Simulation summary

## hexagonal Ti4InC2P [No. 187]
GGA-PBEsol results
remark: without LO-TO splitting
top optical phonon: 622 cm-1

## ZrNbB2 [C2], C substituting for B (9-fold site), 1 in 14
HSE results
substitution energy: 1.01 eV

## enargite-type copper selenophosphate, point defect Mo_P, 1/4 substitution
r²SCAN results
net spin moment of the cell: 1 μB
largest spin moment on one atom: 0.856 μB

## tetragonal Fr2KCdF6 [No. 87], neutral point defect V_F (site 2 of 2), supercell size: 30 atoms, reference: pure elements
GGA-PBEsol results
remark: doubtful: a label or description may not fit the structure that was computed
defect formation energy: 0.66 eV